formula & symmetry & functional & V/N [Å³ per atom] \\
\hline
Pd2AuAg2In2 & C2/m & DFT-r2SCAN & 17.8 \\